When the GaN–a-Si0.8La0.2O1.38N0.35 interface is calculated with r2SCAN with hybrid band edges (remark: a learned potential made the glass), the VBO (barrier for holes) is 0.364 eV.
When Tc3La on amorphous ZrO2 is calculated with r2SCAN with HSE06 band edges (remark: a learned potential made the glass; doubtful), the p-type Schottky barrier height is 4.33 eV.
We ran r2SCAN+rVV10 with HSE06 band edges on Cmcm TaB(111) on R3c BiAlO3(11-20) (remark: this method failed a lab check: a barrier's change between two metals on one substrate) and found that its p-type Schottky barrier height is 2.73 eV.
We ran r2SCAN with hybrid band edges on amorphous Hf0.6La0.4O1.54N0.17 on GaN (remark: a learned potential made the glass) and found that its VBO (barrier for holes) is 0.033 eV.
When crystalline Ir3Pt/a-HfSiO4, with 4.5 interfacial O atoms per nm² is calculated with r2SCAN with HSE06 band edges (remark: a learned potential made the glass; doubtful), the p-type Schottky barrier height is 2.722 eV.
We ran r2SCAN with HSE06 band edges on Hf on amorphous HfSiO4 (remark: a learned potential made the glass; doubtful) and found that its p-type Schottky barrier height is 4.943 eV.
We ran r2SCAN with dielectric-dependent hybrid r2SCAN band edges on the GaAs(001)–a-AlLaO3 interface (remark: a learned potential made the glass; this method failed its lab check) and found that its VBO (barrier for holes) is 2.78 eV and its Ec(AlLaO3) − Ev(GaAs) is 3.48 eV.
When NiTi on amorphous ZrO2 is calculated with r2SCAN with HSE06 band edges (remark: a learned potential made the glass; doubtful), the p-type Schottky barrier height is 4.048 eV.
We ran r2SCAN+rVV10 with HSE06 band edges on P63/mmc Re(0001) on R-3m Bi2Se3(0001) (remark: this method failed a lab check: a barrier's change between two metals on one substrate) and found that its p-type Schottky barrier height is 1.06 eV.
We ran r2SCAN with hybrid band edges on the 4H-SiC–a-Hf0.7Nd0.3O1.35N0.34 interface (remark: a learned potential made the glass; 4f levels left out) and found that its VBO (barrier for holes) is 1.303 eV.
We ran r2SCAN with hybrid band edges on amorphous Nb0.7La0.3O2.2 on 4H-SiC (remark: a learned potential made the glass) and found that its VBO (barrier for holes) is 2.336 eV.
When MoZr/a-SiO2 is calculated with r2SCAN with HSE06 band edges (remark: a learned potential made the glass; doubtful), the p-type Schottky barrier height is 5.657 eV.